crystal & symmetry & system & method & result \\
\hline
Sc$_{2}$IrSi$_{2}$ & P4/mbm, no. 127 & Mössbauer hyperfine parameters of 193Ir & r²SCAN & Mössbauer quadrupole splitting of iridium 0.90 mm/s; electric field gradient (EFG) V$_{zz}$ at iridium nuclei 5.86 ×10²¹ V/m²; asymmetry parameter of the electric field gradient at Ir 0.00 \\
Hf$_{3}$Ir$_{2}$Zn & Cmmm, no. 65 & Mössbauer hyperfine parameters of 193Ir & r²SCAN & Mössbauer quadrupole splitting of iridium 1.07 mm/s; electric field gradient (EFG) V$_{zz}$ at iridium nuclei 6.90 ×10²¹ V/m²; asymmetry parameter of the electric field gradient at Ir 0.13 \\
Ni$_{7}$IrPt$_{4}$ & P$\bar{3}$m1, no. 164 & Mössbauer hyperfine parameters of 193Ir & r²SCAN & Mössbauer quadrupole splitting of iridium 1.39 mm/s; electric field gradient (EFG) V$_{zz}$ at iridium nuclei 9.03 ×10²¹ V/m²; asymmetry parameter of the electric field gradient at Ir 0.00 \\
AuAmBr6 & C2/m & 197Au Mössbauer spectrum & r²SCAN+rVV10 & Mössbauer quadrupole splitting of gold -0.92 mm/s; electric field gradient (EFG) V$_{zz}$ at gold nuclei -8.33 ×10²¹ V/m²; asymmetry parameter of the electric field gradient at Au 0.50 \\